Crystal; Space group; Method; Calculated VBM–CBM gap [eV]; experimental value
Cu2MgIn2S5; Cm; HSE; 1.29; -
CaPt4In6; I-42m; r²SCAN; 0.00; -
GaP (gallium phosphide); -; DD-r2SCANH with spin-orbit coupling; 2.32; band gap = 2.27 eV (zincblende, 300 K)
MgHgTe2; R3m; HSE; 1.03; -
CdGeAsP; I212121; HSE; 1.13; -
K2Bi8Se13; C2/m; r2SCAN+rVV10; 1.07; K2Bi8Se13 (phase not stated): band gap = 0.76 eV
Sr2CdP2; Cmc21; HSE; 1.62; -
(NH4)2HgCl4; Cmce; HSE06+D3; 3.15; -